[optB88-vdW//rev-vdW-DF2] conversion of adsorbed CHCHCCH(O)CH₂CH₂CC and adsorbed oxygen into adsorbed CCHCCH(O)CH₂CH₂CC and adsorbed OH on Ir(100) (remark: the same calculation in rev-vdW-DF2 missed its lab check): energy barrier measured from the isolated adsorbed reactants = 0.93 eV
[rev-vdW-DF2] elementary step hfac* + O* → CF₃C(O)CC(CF₃)O* + OH* on rhodium(100), hfac: hexafluoroacetylacetonate (remark: this method missed its lab check; the barrier may be too low, as DFT didn't follow the whole path): energy barrier measured from the isolated adsorbed reactants = 1.16 eV
[rev-vdW-DF2] reaction MoO2(acac)2* + O* → MoO2(acac)* + CH3C(O)2CHC(CH3)O* on Mo(321) precovered with 7.8 O per nm², 1.67 nm² cell, acac: acetylacetonate (remark: this method missed its lab check on clean surfaces' barriers; the layer rearranges into a higher form than its reference, and a lower one may exist; only an estimate, as no saddle converged): energy barrier measured from the isolated adsorbed reactants = 2.70 eV
[rev-vdW-DF2] the reaction Ru(C6H6)(chd)* + O* → Ru(cyclo[CCHCHCHCHCH])(chd)* + OH* on Ru(10-15) precovered with 5.9 O per nm², 1.69 nm² cell, chd: 1,3-cyclohexadiene (remark: this method missed its lab check on clean surfaces' barriers; the layer rearranges into a higher form than its reference, and a lower one may exist; an adsorbate's ring lies on the surface, and has nearly left its metal; the search may have missed a lower arrangement of the layer): energy barrier measured from the isolated adsorbed reactants = 1.28 eV
[optB88-vdW//rev-vdW-DF2] the reaction Al(CH3)2* + ZrI4* → Al(CH3)2I* + ZrI3* on Al-terminated D023-ZrAl3(110) (remark: the same calculation in rev-vdW-DF2 missed its lab check; close to its periodic image, so may depend on the cell's size; only an estimate, as no saddle converged): energy barrier measured from the isolated adsorbed reactants = 0.55 eV